{"formula": "TaNa2CsSe3S", "sg": "Cm, #8", "xc": "HSE06 hybrid DFT", "energy relative to the composition-weighted average of CsNa2TaS4 and CsNa2TaSe4 in their I-42m forms [meV per atom]": -0.541}
{"formula": "CsNa2TaSe2S2", "sg": "Fmm2", "xc": "HSE06 hybrid DFT", "energy relative to the composition-weighted average of CsNa2TaS4 and CsNa2TaSe4 in their I-42m forms [meV per atom]": -1.245}